Calculated properties

Compound  Space group  System  Functional  Remark  Result
ZnInGaO4  R3m, rhombohedral  vanadium substituting for In, ordered model, q = +2  DFT (r2SCAN)  -  displacement of V from the lattice site 0.25 Å
α-quartz SiO2  -  C–N complex (CSi–NO), charge -1, C1 symmetry, local vibrational mode: the 2nd highest of 4, in a phonon gap  RPBE at r2SCAN's lattice  its lab check passed, but had no case like this; the structure may be metastable in r2SCAN  harmonic wavenumber 974 cm-1